First-principles data

With RPBE//rev-vdW-DF2, we obtain for the reaction Ru(CH2CHCHCH2)(PhEt)* + O* → Ru(cyclo[C(CHCH3)CHCHCHCHCH])(CH2CHCHCH2)* + OH* on Ru(10-11) (PhEt: ethylbenzene) (remark: the barrier may be far too high, as the path may not begin at the reactant's lowest pose) an activation energy relative to the separately adsorbed reactants of 1.72 eV.
With optB88-vdW//rev-vdW-DF2, we obtain for the reaction Ir(EtCp)(chd)* + O* → Ir(cyclo[C(CHCH3)CHCHCHCH])(chd)* + OH* on Ir(211) (chd: 1,3-cyclohexadiene) (remark: the same calculation in rev-vdW-DF2 missed its lab check) an activation energy relative to the separately adsorbed reactants of 2.03 eV.
Calculations on the step in which adsorbed CH₂C(O)CHCHCH and adsorbed O react to give adsorbed CH₂C(O)CHCCH and adsorbed OH on Mo(110) with optB88-vdW//rev-vdW-DF2 (remark: the same calculation in rev-vdW-DF2 missed its lab check) yield an activation energy relative to the separately adsorbed reactants of 1.72 eV.
Calculations on the reaction Rh(cod)(Cp)* + O* → Rh(cyclo[CH2CH2CHCHCH2CHCHCH])(Cp)* + OH* on Rh(111) precovered with 7.6 O per nm² (1.57 nm² cell, cod: 1,5-cyclooctadiene) with r²SCAN+rVV10//rev-vdW-DF2 (remark: the same calculation in rev-vdW-DF2 missed its lab check on clean surfaces' barriers; the layer rearranges into a higher form than its reference, and a lower one may exist; the search may have missed a lower arrangement of the layer; the slab's lower magnetic state isn't used) yield an activation energy relative to the separately adsorbed reactants of 0.95 eV.